Computed values

- initially bare rutile SnO2(110), after replacing 2.3 O per nm² by S, 1.29 nm² surface cell: r2SCAN+rVV10 (remark: from a provisional projection; sensitive to the slab's thickness) mean S-Sn ICOHP for added S bonded to 2 Sn -5.48 eV, ICOBI-derived mean bond order of S–Sn bonds formed by added S having 2 Sn in the first coordination shell 0.81